With scalar-relativistic r2SCAN, we obtain for the Ni–W pair (neutral atoms, isolated) (lowest electronic state found, relative to the separate atoms) (remark: not checked against measurements) a pair potential V(r) at r = 0.35 Å of 7391.0 eV, a pair potential V(r) at r = 0.4 Å of 4974.4 eV, a pair potential V(r) at r = 0.45 Å of 3464.2 eV, a pair potential V(r) at r = 0.5 Å of 2479.9 eV, a pair potential V(r) at r = 0.6 Å of 1325.2 eV and a pair potential V(r) at r = 0.7 Å of 715.1 eV. Calculations on an isolated pair of neutral In and Ir atoms (lowest electronic state found, relative to the separate atoms) with scalar-relativistic ωB97M-V (remark: not checked against measurements; lacks spin-orbit coupling, which matters here) yield a pair potential V(r) at r = 1.8 Å of 6.926 eV, a pair potential V(r) at r = 2 Å of 0.818 eV, a pair potential V(r) at r = 2.2 Å of -1.497 eV and a pair potential V(r) at r = 2.4 Å of -2.273 eV. Calculations on the Ar–Os pair (neutral atoms, isolated) (lowest electronic state found, relative to the separate atoms) with scalar-relativistic ωB97M-V (remark: not checked against measurements; lacks spin-orbit coupling, which matters here) yield a pair potential V(r) at r = 2.8 Å of 0.299 eV, a pair potential V(r) at r = 3 Å of 0.161 eV and a pair potential V(r) at r = 3.25 Å of 0.061 eV. With scalar-relativistic r2SCAN, we obtain for the H–Ar pair (neutral atoms, isolated) (lowest electronic state found, relative to the separate atoms) (remark: not checked against measurements) a pair potential V(r) at r = 2 Å of 0.308 eV, a pair potential V(r) at r = 2.2 Å of 0.156 eV, a pair potential V(r) at r = 2.4 Å of 0.073 eV and a pair potential V(r) at r = 2.6 Å of 0.029 eV. Calculations on the As–Sn pair (neutral atoms, isolated) (lowest electronic state found, relative to the separate atoms) with scalar-relativistic r2SCAN (remark: not checked against measurements) yield a pair potential V(r) at r = 0.7 Å of 799.9 eV, a pair potential V(r) at r = 0.8 Å of 489.8 eV, a pair potential V(r) at r = 0.9 Å of 298.5 eV, a pair potential V(r) at r = 1 Å of 183.4 eV, a pair potential V(r) at r = 1.1 Å of 114.9 eV and a pair potential V(r) at r = 1.2 Å of 73.22 eV. With scalar-relativistic MP2, we obtain for the Ne–Cs pair (neutral atoms, isolated) (lowest electronic state found, relative to the separate atoms) (remark: not checked against measurements; the basis may hold a barely bound electron too tightly) a pair potential V(r) at r = 0.35 Å of 2782.8 eV. Calculations on the Cu–Rb pair (neutral atoms, isolated) (lowest electronic state found, relative to the separate atoms) with scalar-relativistic CCSD(T) (remark: not checked against measurements) yield a pair potential V(r) at r = 1.4 Å of 18.59 eV, a pair potential V(r) at r = 1.5 Å of 11.87 eV, a pair potential V(r) at r = 1.6 Å of 7.523 eV, a pair potential V(r) at r = 1.8 Å of 2.846 eV, a pair potential V(r) at r = 2 Å of 0.724 eV and a pair potential V(r) at r = 2.2 Å of -0.373 eV. With scalar-relativistic PBE0, we obtain for an isolated pair of neutral Be and Cu atoms (lowest electronic state found, relative to the separate atoms) (remark: not checked against measurements) a pair potential V(r) at r = 0.8 Å of 48.09 eV, a pair potential V(r) at r = 0.9 Å of 29.15 eV, a pair potential V(r) at r = 1 Å of 18.16 eV, a pair potential V(r) at r = 1.1 Å of 11.46 eV, a pair potential V(r) at r = 1.2 Å of 7.124 eV and a pair potential V(r) at r = 1.3 Å of 4.197 eV. With scalar-relativistic ωB97M-V, we obtain for the N–Ca pair (neutral atoms, isolated) (lowest electronic state found, relative to the separate atoms) (remark: not checked against measurements) a pair potential V(r) at r = 0.35 Å of 922.3 eV, a pair potential V(r) at r = 0.4 Å of 669.1 eV, a pair potential V(r) at r = 0.45 Å of 502.2 eV, a pair potential V(r) at r = 0.6 Å of 220.4 eV, a pair potential V(r) at r = 0.7 Å of 123.6 eV and a pair potential V(r) at r = 0.8 Å of 69.58 eV. With scalar-relativistic ωB97M-V, we obtain for the Co–Pd pair (neutral atoms, isolated) (lowest electronic state found, relative to the separate atoms) (remark: not checked against measurements) a pair potential V(r) at r = 0.3 Å of 7942.0 eV, a pair potential V(r) at r = 0.35 Å of 5335.6 eV, a pair potential V(r) at r = 0.4 Å of 3702.5 eV, a pair potential V(r) at r = 0.45 Å of 2652.3 eV, a pair potential V(r) at r = 0.5 Å of 1950.6 eV and a pair potential V(r) at r = 0.6 Å of 1030.1 eV. With scalar-relativistic r2SCAN, we obtain for an isolated pair of neutral Rh and La atoms (lowest electronic state found, relative to the separate atoms) (remark: not checked against measurements) a pair potential V(r) at r = 0.35 Å of 9251.7 eV, a pair potential V(r) at r = 0.4 Å of 6414.4 eV, a pair potential V(r) at r = 0.45 Å of 4624.0 eV, a pair potential V(r) at r = 0.5 Å of 3408.6 eV, a pair potential V(r) at r = 0.6 Å of 1902.8 eV and a pair potential V(r) at r = 0.7 Å of 1095.9 eV. With scalar-relativistic CCSD(T), we obtain for the Kr–Pb pair (neutral atoms, isolated) (lowest electronic state found, relative to the separate atoms) (remark: not checked against measurements; lacks spin-orbit coupling, which matters here) a pair potential V(r) at r = 3 Å of 0.053 eV and a pair potential V(r) at r = 3.25 Å of -0.038 eV. With scalar-relativistic PBE0, we obtain for the As–Sr pair (neutral atoms, isolated) (lowest electronic state found, relative to the separate atoms) (remark: not checked against measurements) a pair potential V(r) at r = 2.2 Å of 0.244 eV and a pair potential V(r) at r = 2.4 Å of -0.610 eV. With scalar-relativistic PBE0, we obtain for an isolated pair of neutral Li and Te atoms (lowest electronic state found, relative to the separate atoms) (remark: not checked against measurements) a pair potential V(r) at r = 0.35 Å of 911.3 eV, a pair potential V(r) at r = 0.4 Å of 654.3 eV, a pair potential V(r) at r = 0.45 Å of 486.8 eV, a pair potential V(r) at r = 0.5 Å of 371.7 eV, a pair potential V(r) at r = 0.6 Å of 224.2 eV and a pair potential V(r) at r = 0.7 Å of 136.9 eV. Calculations on the Cl–Ta pair (neutral atoms, isolated) (lowest electronic state found, relative to the separate atoms) with scalar-relativistic r2SCAN (remark: not checked against measurements; lacks spin-orbit coupling, which matters here) yield a pair potential V(r) at r = 1.6 Å of 5.071 eV, a pair potential V(r) at r = 1.8 Å of -1.370 eV and a pair potential V(r) at r = 2 Å of -3.833 eV. With scalar-relativistic CCSD(T), we obtain for the S–I pair (neutral atoms, isolated) (lowest electronic state found, relative to the separate atoms) (remark: not checked against measurements; less sure, as one determinant describes the pair poorly) a pair potential V(r) at r = 0.45 Å of 2062.6 eV. Calculations on an isolated pair of neutral C and La atoms (lowest electronic state found, relative to the separate atoms) with scalar-relativistic MP2 (remark: not checked against measurements) yield a pair potential V(r) at r = 0.15 Å of 10996.5 eV, a pair potential V(r) at r = 0.2 Å of 6303.3 eV, a pair potential V(r) at r = 0.25 Å of 3884.2 eV, a pair potential V(r) at r = 0.35 Å of 1778.7 eV, a pair potential V(r) at r = 0.4 Å of 1279.3 eV and a pair potential V(r) at r = 0.45 Å of 934.7 eV. Calculations on an isolated pair of neutral Ti and Hf atoms (lowest electronic state found, relative to the separate atoms) with scalar-relativistic CCSD(T) (remark: not checked against measurements; lacks spin-orbit coupling, which matters here; less sure, as one determinant describes the pair poorly) yield a pair potential V(r) at r = 1.8 Å of 0.748 eV. With scalar-relativistic LDA, we obtain for the Ti–Nb pair (neutral atoms, isolated) (lowest electronic state found, relative to the separate atoms) (remark: not checked against measurements) a pair potential V(r) at r = 1.2 Å of 34.67 eV, a pair potential V(r) at r = 1.3 Å of 18.07 eV, a pair potential V(r) at r = 1.4 Å of 7.726 eV, a pair potential V(r) at r = 1.5 Å of 1.512 eV, a pair potential V(r) at r = 1.6 Å of -2.090 eV and a pair potential V(r) at r = 1.8 Å of -5.128 eV. With scalar-relativistic LDA, we obtain for the Cr–Au pair (neutral atoms, isolated) (lowest electronic state found, relative to the separate atoms) (remark: not checked against measurements) a pair potential V(r) at r = 0.3 Å of 10449.0 eV, a pair potential V(r) at r = 0.35 Å of 6950.3 eV, a pair potential V(r) at r = 0.4 Å of 4727.7 eV, a pair potential V(r) at r = 0.45 Å of 3317.5 eV, a pair potential V(r) at r = 0.5 Å of 2395.5 eV and a pair potential V(r) at r = 0.6 Å of 1311.8 eV. Calculations on an isolated pair of neutral Se and Hg atoms (lowest electronic state found, relative to the separate atoms) with scalar-relativistic Hartree-Fock (remark: not checked against measurements) yield a pair potential V(r) at r = 2.4 Å of 0.381 eV. With scalar-relativistic MP2, we obtain for the H–S pair (neutral atoms, isolated) (lowest electronic state found, relative to the separate atoms) (remark: not checked against measurements) a pair potential V(r) at r = 0.05 Å of 3331.5 eV, a pair potential V(r) at r = 0.07 Å of 2141.1 eV, a pair potential V(r) at r = 0.1 Å of 1286.5 eV, a pair potential V(r) at r = 0.125 Å of 908.7 eV, a pair potential V(r) at r = 0.15 Å of 671.7 eV and a pair potential V(r) at r = 0.2 Å of 405.1 eV. With scalar-relativistic Hartree-Fock, we obtain for the Li–Ag pair (neutral atoms, isolated) (lowest electronic state found, relative to the separate atoms) (remark: not checked against measurements) a pair potential V(r) at r = 1.4 Å of 5.599 eV, a pair potential V(r) at r = 1.5 Å of 3.772 eV, a pair potential V(r) at r = 1.6 Å of 2.499 eV, a pair potential V(r) at r = 1.8 Å of 0.936 eV and a pair potential V(r) at r = 2 Å of 0.116 eV. With scalar-relativistic r2SCAN, we obtain for the K–Mn pair (neutral atoms, isolated) (lowest electronic state found, relative to the separate atoms) (remark: not checked against measurements) a pair potential V(r) at r = 3 Å of 0.039 eV and a pair potential V(r) at r = 3.25 Å of -0.154 eV.